Crystal & Space group & System & Method & Theoretical energy band gap [eV] \\
\hline
ordered Zn0.4Cd0.6Se0.1S0.1Te0.8 & P1, no. 1 & - & HSE06 hybrid DFT & 1.7 \\
LuOBr (lutetium oxybromide) & R-3m, no. 166 & - & HSE06+D3 & 5.1 \\
MoTiC & - & slab cut parallel to the (110) plane, about 8 Å thick, with V for the outermost Ti & HSE06 hybrid DFT & 0.0 \\
ordered Ta0.5Nb0.5Pt2Al5 & Cmmm, no. 65 & - & MS0 & 0.0 \\